First-principles data

According to HISS, Ba₃BiAs₄ in Immm (ε_[001] = +2.25%, uniaxial) has an E_strain of 2.650 meV atom⁻¹ and a tension-positive uniaxial stress of 1.134 GPa.
At the SG4 level, La₂AgAuGa₄ in Amm2 shows a formation energy from the elements of -0.64 eV per atom.
At the DFT (PBEsol) level, Na2ZrTeO6 in R-3 shows an electron effective mass of 0.52 m_0.
According to PBEsol+DMFT, CuO in R3m ((0001)-plane biaxial strain: +2.4%) has a largest long-lived d-shell local moment in the paramagnetic state of 0.940 Bohr magnetons and a highest instantaneous on-site magnetic moment of the d electrons of 0.974 Bohr magnetons.
At the r2SCAN meta-GGA level, LaHfNbO₆ in P312 (remark: doubtful) shows a hole effective mass (harmonic mean over directions) of 1.962 m_0.
Measurements on unstrained Mn4N (Pm-3m) find an ordered moment of 0.9 μB (for Mn, face-centre site). At the r2SCAN meta-GGA level, Mn₄N in Pm3̄m ((110) in-plane biaxial strain of +3%, no out-of-plane cell relaxation) shows a density of states within about 0.2 eV of the Fermi energy of 0.861 states/eV per atom, a spin polarisation near the Fermi level of -66.92 % and a maximum atom-resolved spin moment of 4.025 Bohr magnetons.
At the HSE06 hybrid DFT level, CoNi₂Se₄ in C2/m ((010)-plane biaxial strain: +0.5%) shows a density of states within about 0.2 eV of the Fermi energy of 0.353 states/eV per atom.
According to r2SCANh, YScAl₂N₄ in I4̄m2 has a photon energy at which the absorption coefficient reaches 10 μm⁻¹ of 3.509 eV, a R at 589 nm of 21.01 %, a real part of the complex refractive index at 589 nm of 2.693, a k (589 nm) of 0.000, a real part of the complex refractive index at 193 nm of 2.588 and a k (193 nm) of 1.063.